Calculated properties

water-induced Al–As bond scission in aqueous Al(OH)2(H2O)-AsH2 (a molecular model of AlAs), 3 further explicit waters, in pure water, hydrolysis
functional: r²SCAN-D4/SMD//B3LYP-D4
remark: this method missed its lab check; includes the metal's uptake of water; the metal may hold too few waters
Gibbs energy of the reactant complex relative to the separated reactants (25 °C): -22.8 kJ/mol
Gibbs energy of the first transition state relative to the separated reactants (Al-As breaks, 25 °C): 12.5 kJ/mol
Gibbs energy of the intermediate relative to the separated reactants (with the bond broken and no new group other than water on the metal, 25 °C): -9.3 kJ/mol
Gibbs energy of the product complex relative to the separated reactants (25 °C): -88.9 kJ/mol

transition state in the aqueous cleavage of the Si-Si bond of SiH(OH)2-SiH3 (a cluster model of silicon) by water (helped by H3PO4), 3 further explicit waters, etchant at 1 mol/L, direct path with no adduct; at this point: Si-O forms, Si-Si breaks and 2 H transfers
functional: ωB97M-V/SMD//B3LYP-D4
Si-Si Wiberg bond order (bond to the leaving group): 0.31
intrinsic atomic orbital charge on the central Si: 1.58 e
intrinsic atomic orbital charge on the leaving Si: -0.23 e
Si-O Wiberg bond order (forming bond): 0.64

H loss from SiH3N(CH3)2* to give SiH2N(CH3)2* and H* on the Si-terminated (10-12) facet of TaSi2 already carrying 17.7 Ta adatoms per nm², 1.53 nm² cell
functional: harmonic transition-state theory on r²SCAN+rVV10//rev-vdW-DF2
remark: the same calculation in rev-vdW-DF2 missed its lab check on clean surfaces' barriers; the layer has a lower arrangement that the search missed; may be too fast, as any rise to the separated fragments isn't counted
log10 of the reaction probability per collision from the gas (300 °C): 0.0

antipolar Pbca-HfO2 with 6.25% of the host cations replaced by calcium and 3.12% of the oxygen sites left vacant to compensate, clamped to the polar phase's (111) plane at +2% biaxial strain, in its own lowest orientation, one quasi-random Hf30Ca2O62 cell
functional: r²SCAN+rVV10
remark: not checked against measurements
energy relative to the polar Pca21 film: -11.4 meV per formula unit

amorphous phosphosilicate with a 1:8 phosphorus-to-silicon atom ratio (represented by Si32P4O74), reaction P=O + HCl → P(Cl)-OH of one molecule with one P=O bond, at one 1.45 Å bond picked as typical, with the attacked P bonded to O at 1.45, O at 1.55, O at 1.55 and O at 1.59 Å, and the double bond's O to 1 P
functional: PBE0-D3(BJ) on r²SCAN+rVV10 geometries
remark: the glass is a bond-switching model
calculated gap of the cell at Γ (before the molecule comes): 7.79 eV
calculated gap of the cell at Γ (with the molecule beside it, before it reacts): 7.53 eV
calculated gap of the cell at Γ (at the transition state): 6.85 eV
calculated gap of the cell at Γ (in the product): 7.47 eV

amorphous In-Zn oxide (In:Zn = 1:1), O atom (neighbours Zn at 1.98 Å (which has 5 O), In at 2.07 Å (5 O), In at 2.20 Å (6 O); 2.72 Å from the defect) at interstitial H (charge -1; as H on metal; nearest metals Zn at 1.7 Å, Zn at 1.7 Å, Zn at 2.1 Å, In at 3.4 Å and Zn at 3.5 Å)
functional: r²SCAN
remark: such values missed their lab check; a learned potential made the glass; usually not the lowest form at this charge; includes a lasting rearrangement of the glass
quadrupole coupling C_Q of ¹⁷O: 4.10 MHz
field-gradient asymmetry η: 0.71

boron substituting for silicon with added hydrogen close to the interface between Si4O5N2 and Si(001), 1.1 Å into the Si from interface 1
functional: HISS
remark: one site in one model; not checked against measurements
binding energy (positive if bound) relative to a free H atom (charge 0 before and after): 3.54 eV
binding energy (positive if bound) relative to a free H atom (Fermi level at the VBM of Si): 2.58 eV
binding energy (positive if bound) relative to a free H atom (Fermi level at mid-gap of Si): 3.28 eV
binding energy (positive if bound) relative to a free H atom (Fermi level at the CBM of Si): 2.93 eV

amorphous In-Ga-Zn oxide (In:Ga:Zn = 5:1:3), Zn atom (neighbours O at 2.03, 2.06, 2.08 and 2.13 Å; H at 1.68 Å; nearest metal In at 2.88 Å; 1.68 Å from the defect) at interstitial H (charge -1; as H on metal; nearest metals Zn at 1.7 Å, In at 1.9 Å, In at 2.7 Å, In at 3.3 Å and Ga at 3.3 Å)
functional: HSE06 ΔSCF on r²SCAN geometries
remark: not checked against measurements; a learned potential made the glass; usually not the lowest form at this charge; without the cell's charged background, about 0.2 eV higher per unit of positive charge
core-level Zn 2p binding-energy shift (relative to its element's mean in the defect-free film): -0.07 eV

α-cristobalite SiO2(101) with single silanols (one OH per surface Si) at 4.9 per nm², reaction O-Ni(C5H5)* + HCOOH → O-Ni(O2CH)* + CpH (co-reactant's ligand exchange; following O-H* + NiCp2 → O-Ni(C5H5)* + CpH; the grafted Ni is bonded to one O of the surface), 1.63 nm² cell
functional: r²SCAN+rVV10
H-C distance at the transition state (a bond that the reaction forms): 1.39 Å
Ni-O distance at the transition state (a bond that the reaction forms): 1.91 Å
O-H distance at the transition state (a bond that the reaction breaks): 1.33 Å
Ni-C distance at the transition state (a bond that the reaction breaks, shortest of 5): 2.03 Å
Ni-C distance at the transition state (a bond that the reaction breaks, longest of 5): 2.22 Å
lower bound on the transition state's imaginary frequency: 1229 cm-1

parallel bilayer of GaSe-type AlSe on ZrS2 in AbC CaaC stacking, sites lettered from the bottom, anions in capitals, strained to a common lattice
functional: optB86b-vdW
remark: not checked against measurements
electrostatic potential step (vacuum above minus below): 175.2 mV

amorphous Ga-Zn mixed oxide with a molar Ga-to-Zn ratio of 5:1, O atom (bonded to 3 Ga at 1.88 to 1.89 Å) (the higher in coupling of 2 such), defect-free, quenched sample 6
functional: LAK on r²SCAN geometries
remark: such values missed their lab check; a learned potential made the glass
quadrupole coupling C_Q of ¹⁷O: 5.48 MHz

low-density amorphous InGaZnO4 (4.75 g/cm³), O atom (neighbours Ga at 1.81 Å (which has 4 O), In at 2.09 Å (5 O), Zn at 2.18 Å (5 O), In at 2.41 Å (5 O)), defect-free, quenched sample 8, 1 eV broadening, energy scale calibrated to ZnO's measured peak
functional: r²SCAN with half a core hole
remark: not checked against measurements; a learned potential made the glass
peak cross-section of the O K-edge absorption (1st of 3 peaks): 1.12 Mb
peak cross-section of the O K-edge absorption (2nd of 3 peaks): 0.95 Mb
peak cross-section of the O K-edge absorption (3rd of 3 peaks): 0.91 Mb

Co/Si-terminated CoSi2(110) with adsorbed CH3CCHC(CH3)O
functional: optB88-vdW//rev-vdW-DF2
remark: the same calculation in rev-vdW-DF2 missed its lab check
formation energy (against CH4(g), H2O(g) and H2(g)): 3.57 eV

AlN(0001) with 3/4 ML of F (1 ML = one per top-layer Al atom), N atom (bonded to 3 H, and to Al of the surface; donating 3 H bonds to F) of intact adsorbed NH3, coverage 1.00 per nm²
functional: PBEsol ΔSCF on r²SCAN+rVV10 geometries
remark: its lab check passed, but had no case like this; the slab has an unscreened polarization field; the slab's own field lowers the top's lines by roughly 0.55 eV against the substrate's; a bond of the surface opens
core-level N 1s binding energy (from the vacuum level of the adsorbate-free surface, calibrated to one measured line): 406.36 eV
core-level N 1s binding-energy shift (relative to the substrate's own line): 2.89 eV

amorphous ZrB2 with one added Na atom, relaxed from the largest voids, mean over sites
functional: PBEsol on r²SCAN geometries
remark: not checked against measurements; a learned potential made the glass
solution energy (against bulk Na): 2.25 eV

an adlayer of cod on Rh(100), 1.16 nm² cell, cod: 1,5-cyclooctadiene
functional: rev-vdW-DF2
remark: not checked against measurements; lies above a mixture of thinner and denser layers in rev-vdW-DF2
mean adsorption energy per adsorbate (negative if bound) (2.6 per nm²): -1.87 eV

polar orthorhombic (Pca21) HfO2 with La on 12.5% of the cation sites, Si on 6.25% of the cation sites and compensating vacancies on 3.12% of the O sites, stress-free, one quasi-random Hf26La4Si2O62 cell, single domain, axis 1 the long one and 3 along the polarization as counted from fluorite
functional: PBEsol
remark: not checked against measurements
piezoelectric constant d33: -1.5 pm/V
piezoelectric constant d31: 0.4 pm/V
piezoelectric constant d32: -0.9 pm/V
piezoelectric constant d15: 15.6 pm/V
piezoelectric constant d24: 42.8 pm/V
piezoelectric constant d33,f of a clamped film (along c): -1.80 pm/V

amorphous Ga-Zn oxide (Ga:Zn = 1:5), 12 Ga atoms, defect-free, quenched sample 4
functional: r²SCAN
remark: not checked against measurements; a learned potential made the glass
standard deviation over atoms of the initial-state Ga 1s shift: 0.15 eV
lowest initial-state Ga 1s binding-energy shift (relative to their mean): -0.27 eV
highest initial-state Ga 1s binding-energy shift (relative to their mean): 0.23 eV

amorphous Ga-Zn mixed oxide with a molar Ga-to-Zn ratio of 1:2, O atom (bonded to 1 Ga and 2 Zn; 3.79 Å from the defect) at an O vacancy holding two H (charge 0; as two H on metals; the missing O was bonded to 2 Ga and 1 Zn; nearest metals Zn at 1.7 Å, Ga at 2.3 Å, Ga at 2.3 Å, Zn at 3.4 Å and Ga at 3.4 Å)
functional: LAK on r²SCAN geometries
remark: such values missed their lab check; a learned potential made the glass
quadrupole coupling C_Q of ¹⁷O: 3.98 MHz

silver impurity at the (11-24)[1-100] symmetric tilt boundary in hexagonal close-packed ruthenium, substituting on the most compressed Ru site, one solute atom per 0.65 nm²
functional: r²SCAN
remark: this method missed its lab check
segregation energy from a substitutional site in bulk Ru (negative if bound): -0.13 eV

ZrO2, polar orthorhombic phase (Pca21), (011) film at +1% biaxial strain, uniform polarization reversal with the polar and spacer layers swapping roles
functional: PBEsol
remark: not checked against measurements
switching barrier: 44.9 meV per formula unit
spontaneous polarization (half the charge switched along c): 52.0 μC/cm²

diamond cubic Si (Fd-3m), substitutional In paired with interstitial Ni, net spin 0 μB at charge +1 and 1 μB at charge 0
functional: r²SCAN
mass-weighted displacement ΔQ between the charge states (+1/0): 0.85 amu^½ Å
largest displacement of an atom between the charge states (+1/0): 0.05 Å

aqueous-phase Si–H bond breaking induced by OH⁻ in the SiH(GeH3)(OH)–H cluster representing SiGe, 3 further explicit waters, etchant at 1 mol/L, associative path
functional: ωB97M-V/C-PCM//B3LYP-D4
remark: this method missed its lab check
Gibbs energy of the product complex relative to the separated reactants (25 °C): -91.5 kJ/mol

Ge/Ce co-substituted Pca2₁ Hf0.5Zr0.5O2 (Ge on 6.25% of cation sites, Ce on 6.25% of cation sites), stress-free, one quasi-random Hf14Zr14Ge2Ce2O64 cell, uniform polarization reversal with oxygen crossing the cation planes, through Pbcm
functional: PBEsol
remark: not checked against measurements
switching barrier: 145.8 meV per formula unit
energy of the reversed state relative to the start, with the dopants left in place: -5.4 meV per formula unit
spontaneous polarization (half the charge switched along c): 76.6 μC/cm²